CaReF6 (R-3), +2% biaxial strain in the (11-20) plane by hybrid DFT (HSE06) → calculated bandgap energy 4.0 eV
AuBa4C2LiO10 (I-42m, no. 121) by hybrid DFT (HSE06) (remark: without LO-TO splitting) → highest-frequency Γ mode without LO–TO splitting 1476 cm-1
AlMo (P4/nmm, no. 129) by DFT (r2SCAN) → bulk modulus B0 179 GPa
Ba4GeP (P4/mmm, no. 123), under +5.4% shear between [110] and [001] by DFT (LDA) → calculated bandgap energy 0.0 eV